Within SevenNet-l3i5 (machine-learned potential), Ag3Ba2Se2S2 (I4/mmm, No. 139) (remark: without LO-TO splitting) is found to have a highest-frequency Γ mode without LO–TO splitting of 333 1/cm.
NiPtFe2 (I4/mmm, No. 139) was studied in PBEsol (remark: without LO-TO splitting), where its highest-frequency Γ mode without LO–TO splitting equals 262 1/cm.
Ge3Si2C (I-4m2, No. 119) was studied in PBEsol (remark: without LO-TO splitting), where its highest-frequency Γ mode without LO–TO splitting equals 536 1/cm.
Within MACE-MPA-0 (machine-learned potential), AcTlSe2 (R-3m) (remark: without LO-TO splitting) is found to have a highest-frequency Γ mode without LO–TO splitting of 133 1/cm.
GaCo2Y2 (Cmmm, No. 65) was studied in PBEsol (remark: without LO-TO splitting), where its highest-frequency Γ mode without LO–TO splitting equals 258 1/cm.
ordered Cd0.2Zn0.8S0.4Se0.6 (Imm2, No. 44) was studied in PET-OMat-S (machine-learned potential) (remark: without LO-TO splitting), where its highest-frequency Γ mode without LO–TO splitting equals 297 1/cm.
ScHfCu (P4/nmm) was studied in N12 (remark: without LO-TO splitting), where its highest-frequency Γ mode without LO–TO splitting equals 213 1/cm.
Within PBEsol, ordered Mg0.2Cd0.8S (I-4m2, No. 119) (remark: without LO-TO splitting) is found to have a highest-frequency Γ mode without LO–TO splitting of 357 1/cm.
ordered Mg0.2Hg0.8S0.2Te0.8 (Imm2, No. 44) was studied in PET-OMat-S (machine-learned potential) (remark: without LO-TO splitting), where its highest-frequency Γ mode without LO–TO splitting equals 283 1/cm.
Ru2IrSi3 (P4/mmm) was studied in PBEsol (remark: without LO-TO splitting), where its highest-frequency Γ mode without LO–TO splitting equals 435 1/cm.
Within SevenNet-l3i5 (machine-learned potential), LaCaS2 (P4/mmm, No. 123) (remark: without LO-TO splitting) is found to have a highest-frequency Γ mode without LO–TO splitting of 253 1/cm.
LaSbO4 (C2/c, No. 15) was studied in SevenNet-0 (machine-learned potential) (remark: without LO-TO splitting), where its highest-frequency Γ mode without LO–TO splitting equals 668 1/cm.
MoTa4C4 (I4/m, No. 87) was studied in PET-OMAD-S (machine-learned potential) (remark: without LO-TO splitting), where its highest-frequency Γ mode without LO–TO splitting equals 740 1/cm.
Within PET-OMat-S (machine-learned potential), K6AsBi (P-6m2, No. 187) (remark: without LO-TO splitting) is found to have a highest-frequency Γ mode without LO–TO splitting of 132 1/cm.
Within SevenNet-0 (machine-learned potential), AuAgCuIn (P3m1) (remark: without LO-TO splitting) is found to have a highest-frequency Γ mode without LO–TO splitting of 192 1/cm.
Cu5NiRu2 (P3m1, No. 156) was studied in r2SCAN (remark: without LO-TO splitting), where its highest-frequency Γ mode without LO–TO splitting equals 281 1/cm.
YLi2RbCl6 (R-3, No. 148) was studied in PBEsol (remark: without LO-TO splitting), where its highest-frequency Γ mode without LO–TO splitting equals 323 1/cm.
Zn5VHf6 (Cmmm, No. 65) was studied in PBEsol (remark: without LO-TO splitting), where its highest-frequency Γ mode without LO–TO splitting equals 200 1/cm.
Within MACE-MPA-0+D3(BJ) (machine-learned potential), Bi2S2Te (R-3m, No. 166) (remark: without LO-TO splitting) is found to have a highest-frequency Γ mode without LO–TO splitting of 235 1/cm.
Bi4SnSc5 (I4/m, No. 87) was studied in PBEsol (remark: without LO-TO splitting), where its highest-frequency Γ mode without LO–TO splitting equals 205 1/cm.
ZnCsBr3 (C2/m, No. 12) was studied in PBEsol (remark: without LO-TO splitting), where its highest-frequency Γ mode without LO–TO splitting equals 242 1/cm.
ZnCd2S2Te (Imm2, No. 44) was studied in Stillinger-Weber (force field) (remark: without LO-TO splitting), where its highest-frequency Γ mode without LO–TO splitting equals 423 1/cm.
Ca3Sr2Ba2 (P-1, No. 2) was studied in PBEsol (remark: without LO-TO splitting), where its highest-frequency Γ mode without LO–TO splitting equals 125 1/cm.
Within PET-MAD-S 1.6 (machine-learned potential), LaAu2Zn2 (I4/mmm) (remark: without LO-TO splitting) is found to have a highest-frequency Γ mode without LO–TO splitting of 155 1/cm.